Computed values

* ZnSnO$_3$ glass, one H2O molecule: transition-state theory on rev-vdW-DF2 on r2SCAN+rVV10 geometries (remark: not checked against measurements; a learned potential made the glass; for the intact gas, which may also react with the glass; may be too low, as a cell with no path isn't counted; uncertain by an order of magnitude or more; a real film may be far more permeable) log10(permeability in mol/(m s Pa)), 200 °C, dilute gas, median from one supercell -46.7, log10(permeability in mol/(m s Pa)), 400 °C, dilute gas, median from one supercell -37.7
* Sc$_2$O$_3$ glass, one triplet O2 molecule, bottleneck geometry for a single cell: centre to nearest atom of the empty glass 1.57 Å, shortest guest–glass separation O···Sc 2.22 Å: transition-state theory on r2SCAN+rVV10 (remark: not checked against measurements; a learned potential made the glass; bonds of the glass change; the search can miss sites where the gas takes an electron or reacts; for the intact gas, which may also react with the glass; what the saddle joins is unconfirmed; the gas is partly an ion, which semilocal DFT favours; some of the gas's spin passes to the glass; a lower path may be missing; the top is approximate, as no saddle converged; uncertain by an order of magnitude or more; a real film may be far more permeable) log_10 of the 25 °C dilute-gas permeability through that cell, expressed in mol s⁻¹ m⁻¹ Pa⁻¹ -75.2, log_10 of the 200 °C dilute-gas permeability through that cell, expressed in mol s⁻¹ m⁻¹ Pa⁻¹ -53.3, log_10 of the 400 °C dilute-gas permeability through that cell, expressed in mol s⁻¹ m⁻¹ Pa⁻¹ -42.2
* a-SiO$_2$ with OH:Si = 1:6 (Si$_{36}$O$_{75}$H$_6$ cell), one NO molecule, at one cell's bottleneck, in a ring of 7 Si and 7 O atoms, centred 2.02 Å from the nearest atom of the undisturbed glass, closest contact O to H 2.38 Å: transition-state theory on r2SCAN+rVV10 (remark: not checked against measurements; the glass is a bond-switching model; the search can miss sites where the gas takes an electron or reacts; the top is approximate, as no saddle converged; uncertain by an order of magnitude or more; a real film may be far more permeable) log_10 of the 25 °C dilute-gas permeability through that cell, expressed in mol s⁻¹ m⁻¹ Pa⁻¹ -29.0, log_10 of the 200 °C dilute-gas permeability through that cell, expressed in mol s⁻¹ m⁻¹ Pa⁻¹ -23.9, log_10 of the 400 °C dilute-gas permeability through that cell, expressed in mol s⁻¹ m⁻¹ Pa⁻¹ -21.2